| Compound | Case | Method | Remark | Result |
|---|---|---|---|---|
| graphite(0001) slab | one impact of a neutral 42 eV Ar atom, incident along the normal, on a line that passes 0.08 Å from C at the top and 1.36 Å from C at the top, slab at 0 K, at the moment of the greatest force on the projectile | RPBE on r2SCAN geometries | not checked against measurements; one trajectory, not a mean | potential energy with respect to the substrate at rest and the projectile at infinite separation 20.57 eV |
| the gas-phase dissociation BH(CO) → B(CO) + H | - | CCSD(T)//ωB97X-D3(BJ) | not checked against measurements | BDE(0 K) 4.35 eV |